DFT results

- In on InGaP2(001): r²SCAN with HSE06 band edges (remark: this method failed a lab check: a barrier's change between two contacts on one III–V crystal; this method failed a lab check: a barrier's change between two nitrides or other such compounds on Si or Ge) n-type barrier height 0.94 eV, p-type barrier height 0.79 eV
- a-Si2Tb2O7 on a single-layer WSe2 substrate: r²SCAN with hybrid band edges (remark: a learned potential made the glass; this method failed its lab check; 4f levels left out) conduction-band offset (Si2Tb2O7 minus WSe2) 2.011 eV, valence-band offset (WSe2 minus Si2Tb2O7) 3.469 eV